Computed values

With PET-MAD-S 1.6+D3(BJ) (machine-learned potential), we obtain for MgZnCd2Te4 (Cm) a bulk modulus of 41 GPa.